First-principles data

| Compound | Case | Functional | Remark | Result |
|---|---|---|---|---|
| gas-phase electron-impact dissociative ionization e + MoHCl3 → MoCl3⁺ + H + 2e | - | r²SCAN-D4//ωB97X-D3(BJ) | not checked against measurements | 0 K thermochemical limit for the reaction 11.27 eV |
| in-layer O interstitial in free-standing BiOCl monolayer | - | DFT-HSE06 | the carrier is lower when delocalised; the same atoms are lower as another defect; such values missed their lab check | E(0/-1) - E_VBM 3.98 eV; E_CBM - E(0/-1) -0.21 eV; CTL (0/-1) w.r.t. vacuum -4.20 eV |
| two-atom system of uncharged Be and Ta in free space | lowest electronic state found, head-on collision, by centre-of-mass energy | scalar-relativistic Hartree-Fock | not checked against measurements | classical turning point at 300 eV 0.579 Å; classical turning point at 1000 eV 0.385 Å; classical turning point at 3000 eV 0.246 Å |
| HF-induced Si–C bond scission in Si(OSiH3)2(OH)–CH3 (low-k OSG cluster model) in water | 3 further explicit waters, etchant at 1 mol/L, an alternative to the lowest path found, associative path | r²SCAN-D4/SMD//B3LYP-D4 | this method missed its lab check | effective activation Gibbs energy at 25 °C (maximum rise above the lowest preceding minimum, reactants included) 156.4 kJ mol⁻¹ |